{"compound": "Ge2InSbSe5", "space_group": "No. 160", "method": "DFT-LDA", "lowest optical phonon frequency at Γ (imaginary shown as negative) [cm-1]": 27.32}
{"compound": "AgGePSe", "space_group": "No. 160", "method": "GGA-PBEsol", "lowest optical phonon frequency at Γ (imaginary shown as negative) [cm-1]": 31.42}
{"compound": "Ta4Nb3", "space_group": "P6/mmm", "method": "HSE06 hybrid DFT", "single-crystal elastic constant C44 [GPa]": 43.50, "max. Γ phonon freq. (computed cell) [cm-1]": 322.8, "νH": 0.384, "polycrystalline longitudinal sound velocity [km s⁻¹]": 4.484, "transverse elastic wave velocity in the polycrystal [km s⁻¹]": 1.943, "elastic-constant Debye temperature TD [K]": 247.6}
{"compound": "Ru2CuAl3", "space_group": "No. 65", "method": "HSE06 hybrid DFT", "ΔHf [eV/atom]": -0.77}
{"compound": "1T-palladium ditelluride", "system": "uniaxial ε_[0001] = -2.25%, ε⊥ = 0", "method": "HSE06 hybrid DFT", "remark": "without LO-TO splitting", "highest-frequency Γ mode without LO–TO splitting [cm-1]": 190}
{"compound": "Y4FeRuNi2", "space_group": "No. 139", "system": "(110) in-plane biaxial strain of -2.25%, no out-of-plane cell relaxation", "method": "MS-B86bl", "DOS near EF (about ±0.2 eV) [states/eV per atom]": 0.389}
{"compound": "Ta2WSi6", "space_group": "C222", "method": "GGA-PBEsol", "ρ(300 K) [μΩ cm]": 40.1}
{"compound": "Ti2CoNi3Al6", "space_group": "No. 107", "method": "r2SCAN meta-GGA", "crystallographic density Dx [g/cm^3]": 5.214, "average nearest-neighbour interatomic distance [angstrom]": 2.524, "a [angstrom]": 4.013, "lattice parameter c [angstrom]": 19.48, "average distance between Ni and its 8 nearest neighbours [angstrom]": 2.473, "average distance between Co and its 8 nearest neighbours [angstrom]": 2.466}